First-principles data

compound; case; method; remark; Gibbs free energy of activation from the separated reactants, 2 × Ge–O formed, Ge–Ge and O–O broken, H transferred, T = 25 °C [kJ/mol]
the aqueous oxidation of the Ge-Ge bond of GeH3-GeH3 (a cluster model of germanium) by H2O2 with HF; 3 further explicit waters, etchant at 1 mol/L, its parts already together, one-step oxidation; ωB97M-V/SMD//B3LYP-D4; "this method missed its lab check; probably too high, as this functional overestimates saddles with a long O-O bond"; 170.3